DFT results

A (10-10)-oriented surface of CaCu<sub>2</sub>Si (space group R-3m) (film thickness 3.5 Å) was studied in r2SCAN, where its specific surface energy equals 1.35 J m-2.
Within HSE06, a (100)-oriented surface of LaO<sub>2</sub> (space group Immm) (film thickness 11.1 Å) is found to have a computed band gap of 2.53 eV.